{"formula": "BaTb2ZnO5", "sg": "Pnma", "xc": "DFT-r2SCAN", "strongest infrared line [cm-1]": 296, "strongest infrared line's intensity [km/mol]": 1382, "total infrared intensity [km/mol]": 6696, "highest polar longitudinal frequency [cm-1]": 601}